formula & space group & system & functional & result \\
\hline
monoclinic Cu$_2$InAlS$_2$Se$_2$ & C2, monoclinic & - & hybrid DFT (HSE06) & theoretical widest gap near the Fermi level 1.764 eV; theoretical gap between filled and empty levels 1.764 eV \\
orthorhombic HfRhSi & Pnma, orthorhombic & (100) surface plane, 12.9 Å film & hybrid DFT (HSE06) & work function 2.90 eV \\
tetragonal Li$_2$MgGeTe$_4$ & I-4, tetragonal & neutral Cu interstitial, 32-atom cell & DFT (PBEsol) & theoretical widest gap near the Fermi level 0.767 eV; theoretical gap between filled and empty levels 0.000 eV \\
tetragonal Pd$_5$GaP & P4/mmm, tetragonal & In replacing Ga, 1 in 4 & optB88-vdW & density of states within about 0.4 eV of the Fermi level 0.195 states/eV per atom \\